First-principles data

* GaNiTi in P6̄2m: DFT (PBEsol) magnetic moment 0.0 μB per atom
* Mg4Pd3Cu in R-3m: DFT (r2SCAN) formation energy -0.6 eV per atom